Calculated properties

crystal, system, functional, remark, adsorption energy (negative if bound) [eV]
"WF6 adsorbed on bare α-quartz SiO2(0001), closed by siloxane bridges", "coverage 0.70 per nm², intact", RPBE-D3//r2SCAN+rVV10, not checked against measurements, -0.28